Simulation summary

We ran r2SCAN+rVV10 on CrW2Te2Se4 [Pc] and found that its nearest neighbours (W–Se) is 2.54 Å and its nearest neighbours (Cr–Te) is 2.66 Å. When CH6CdCl3N3 [Pnma] is calculated with r2SCAN+rVV10, the nearest neighbours (N–H) is 1.01 Å, the nearest neighbours (C–N) is 1.33 Å, the nearest neighbours (H–Cl) is 2.29 Å and the nearest neighbours (Cd–Cl) is 2.63 Å. We ran r2SCAN+U on KBa2NpO5 [Immm] and found that its nearest neighbours (Np–O) is 2.13 Å, its nearest neighbours (Ba–O) is 2.59 Å and its nearest neighbours (K–O) is 3.24 Å. We ran r2SCAN meta-GGA on Sc2Ir3Al [Cmmm] and found that its nearest neighbours (Ir–Al) is 2.66 Å and its nearest neighbours (Sc–Ir) is 2.69 Å. When Na6CaO4 [P63mc] is calculated with r2SCAN meta-GGA, the nearest neighbours (Ca–O) is 2.15 Å and the nearest neighbours (Na–O) is 2.24 Å. We ran r2SCAN meta-GGA on Tl3Rh3NpS8 [R-3m] and found that its nearest neighbours (Rh–S) is 2.39 Å, its nearest neighbours (Np–S) is 2.66 Å and its nearest neighbours (Tl–S) is 3.16 Å. When V2WZn [P4/mmm] is calculated with r2SCAN meta-GGA, the nearest neighbours (V–W) is 2.63 Å and the nearest neighbours (V–Zn) is 2.66 Å. When SrNpF6 [Fm-3m] is calculated with r2SCAN meta-GGA, the nearest neighbours (Np–F) is 2.17 Å and the nearest neighbours (Sr–F) is 2.41 Å.